Calculated properties

r2SCAN meta-GGA run on amorphous InGaZnO4 of low density (5.24 g/cm³), Ga atom (bonded to 5 O; 3.88 Å from the defect) at an O vacancy holding one H (charge -1; as H on metal; the missing O was bonded to 1 In, 1 Ga and 1 Zn; nearest metals Zn at 1.6 Å, Ga at 2.1 Å, In at 2.7 Å, In at 3.6 Å and In at 3.7 Å) (remark: not checked against measurements; a learned potential made the glass; metals trap two of the electrons, and in HSE06 such forms are almost never as stable as charge +1; includes a lasting rearrangement of the glass; without the cell's charged background, about 0.2 eV higher per unit of positive charge; with the core hole its sign may differ) finished: initial-state Ga 1s core-level binding energy shift relative to the Ga average in the defect-free film = 0.03 eV, initial-state Ga 1s core-level binding energy shift relative to the same atom in the defect-free structure = 0.06 eV